Computed values

crystal  symmetry  method  lightness in the CIE L*a*b* color space  CIELAB red-green coordinate a*  CIELAB b*  metric chroma C*ab
Zr4SnC2Bi  P-6m2  DFT-r2SCAN  76  -4  4  6
ScRe2  P6_3/mmc  DFT-r2SCAN  83  -1  7  7
Zr4InAlC2  P-6m2  DFT-r2SCAN  74  1  0.00  1
SrPd5Ag7  Imm2  DFT-r2SCAN  78  1  4  5